DFT results

## silicon (Si), Os$_\text{i}$ defect, charge 0, spin 1, about Td symmetry, nucleus: Si with 4 Si at 2.32 to 2.35 Å, 4.78 Å from the atom with the most spin, mean of 4 alike
PBEsol on HSE06 geometries results
integrated spin magnetization in the atom's Voronoi volume: 0.011 electrons